Calculated properties

At the DFT-PBEsol level, Ba3Sr3BiSb2Cl3 (Cm, monoclinic) (remark: doubtful) shows a static dielectric constant of 18.9. According to DFT-PBEsol, the (010) Ta3Mo surface (P21/m, monoclinic) (film thickness 9.2 Å) has a workfunction of 4.77 eV. At the DFT-r2SCAN level, KAgRuF6 (P312, trigonal) shows a lattice parameter a of 6.011 angstrom and a c-axis lattice parameter of 5.018 angstrom. At the DFT-r2SCAN level, the neutral point defect V_Ba in ordered BaCu2Sn0.5Ge1.5 (P-4m2, tetragonal) (30-atom host supercell) shows a density of states within about 0.4 eV of the Fermi energy of 0.482 states/eV per atom. According to rVV10, a nanosheet of ordered GeS0.25Se0.75 (P21/m, monoclinic) (2-layer slab) has a cleaving energy of 0.51 J/m^2. According to DFT (LDA), Ga2Al3P3Sb2 (Cm) has a computed largest eigenvalue gap in the neighborhood of the Fermi level of 0.588 eV and a computed highest occupied to lowest unoccupied eigenvalue gap of 0.588 eV. At the DFT-HSE06 level, the (11-20) surface of Lu2O2Se (P-3m1) (5.6 Å film) shows a surface energy γ of 1.19 J/m^2. At the MACE-MPA-0 (machine-learned potential) level, La4In2O (I4/mmm, tetragonal) shows a bulk modulus B0 of 52 GPa.